Simulation summary

Within mBJ, CrAl (Fd-3m) is found to have a calculated largest E_g near the Fermi energy of 0.502 eV and a calculated energy of the lowest unoccupied state relative to the highest occupied state of 0.502 eV.
Rh substituting for Ca in cubic CaSiO3 perovskite (Pm-3m) (1 in 8) was studied in optB88-vdW (remark: doubtful: it includes the strain energy of another functional's geometry), where its energy of substitution equals 9.39 eV.
Within HSE12s+SOC, the (0 0 1) facet of La2PtPd2 (Immm) (8.0 Å film) (remark: doubtful: it includes the strain energy of another functional's geometry) is found to have a surface energy of 1.37 J m⁻².
Bi substituting for Sb in CdInSbTe (R3m) (1 in 7) was studied in HISS+SOC, where its calculated largest E_g near the Fermi energy equals 0.608 eV and its calculated energy of the lowest unoccupied state relative to the highest occupied state equals 0.608 eV.